Within r2SCAN+rVV10, P in an interstitial position (Pᵢ) in GaAlSb₂ (P4̄m2) (alloy with an ordered atomic arrangement) is found to have a phosphorus Bader net charge at a total defect charge of +1 of -0.68 e, a phosphorus Bader net charge at a total defect charge of 0 of -1.35 e and a phosphorus Bader net charge at a total defect charge of -1 of -1.38 e.
P on Mg's site in MgZn7Se8 (F-43m) (an ordered alloy) was studied in r2SCAN meta-GGA, where its phosphorus Bader net charge at a total defect charge of +3 equals 0.52 e, its phosphorus Bader net charge at a total defect charge of +2 equals 0.47 e, its phosphorus Bader net charge at a total defect charge of +1 equals 0.47 e, its phosphorus Bader net charge at a total defect charge of 0 equals 0.28 e and its phosphorus Bader net charge at a total defect charge of -1 equals 0.06 e.
P in an interstitial position (Pᵢ) in Ga₇AlAs₈ (F4̄3m) (alloy with an ordered atomic arrangement) was studied in r2SCAN meta-GGA, where its phosphorus Bader net charge at a total defect charge of +1 equals -0.43 e, its phosphorus Bader net charge at a total defect charge of 0 equals -0.89 e and its phosphorus Bader net charge at a total defect charge of -1 equals -1.02 e.